Computed values

At the PBEsol on rescaled r2SCAN geometries level, cleavage fracture along a (110) sheet of H_i defects in GaAs (F-43m) (4.4 H/nm² (1 per primitive 2D cell) in the cleavage plane, charge-neutral cell, interlayer spacing of 2.00 Å at the cut, both faces terminated by Ga and As) (remark: not checked against measurements; may be of another magnetic state; the guests' form in the crystal is probably only metastable) shows a W_sep(with H) − W_sep(pure) per H atom for rigid cleavage of -1.76 eV, a maximum traction under rigid separation (estimated at the r2SCAN peak-traction opening) of 10.4 GPa and a relative change in peak traction compared with the pure crystal, estimated at the r2SCAN peak opening of -34.9 %.
According to RPBE on rescaled r2SCAN geometries, cleavage fracture along a (0001) sheet of H_i defects in Ru (P63/mmc) (Γ_H = 5.26 nm⁻² (1 per 3 primitive 2D cells), cell charge q = 0, cleaved between atomic planes spaced by 2.13 Å) (remark: not checked against measurements) has a W_sep(with H) − W_sep(pure) per H atom for rigid cleavage of -0.99 eV, a maximum traction under rigid separation (estimated at the r2SCAN peak-traction opening) of 31.4 GPa and a relative change in peak traction compared with the pure crystal, estimated at the r2SCAN peak opening of -10.2 %.